crystal, space group, functional, remark, hole eff. mass (directional harmonic avg.) [m_0]
Os2SiGe, P21, WC, doubtful, 0.896
rhombohedral TiBaO₃, "R3m, rhombohedral", DFT-LDA, doubtful, 1.157